Computed values

Within r²SCAN, ordered Hf0.5Zr0.5Ge0.5Si0.5O4 in #2 is found to have a formation energy of -2.96 eV/atom. A sheet of ordered Ge0.5Sn0.5Se2 was studied in HSE06, where its E_vac − E_CBM equals 5.35 eV. Ba1 Hf2 O6 Sn1 in #25 was studied in PBEsol, where its electron effective mass equals 0.88 m₀. Within PBEsol, YPt2InP in P4/nmm (at 10 GPa) is found to have an average volume per atom of 17.9 A^3/atom.